{"compound": "C", "space_group": "Fd-3m", "system": "F on C's site, charge -1, 2 unpaired electrons", "method": "HSE06", "remark": "from a small supercell, whose images affect the defect strongly", "distance between F and its nearest C neighbour [angstrom]": 1.33, "bond-stretching force constant k between F and its nearest C neighbor [eV/Å²]": 31.7, "interatomic distance r between F and its 2nd–4th closest C atoms [angstrom]": 2.00, "bond-stretching force constant between fluorine and each of its 2nd to 4th closest carbon atoms [eV/Å²]": 9.0}